cubic ordered CsI₀.₂₅Cl₀.₇₅ (space group Im3̄m, No. 229) was studied in PBEsol, where its bulk modulus equals 16 GPa.
Within BLYP, rhombohedral KYO₂ (space group R3̄m, No. 166) (fixed KLaO₂ cell) is found to have a bulk modulus of 38 GPa.
Within PBEsol, cubic copper (space group Fm3̄m, No. 225) is found to have a bulk modulus of 165 GPa. Experiment gives Cu (Fm-3m) a bulk modulus of 140 GPa (cold-drawn).
Within PBEsol, Al4Sb3P (space group P-43m) is found to have a bulk modulus of 60 GPa.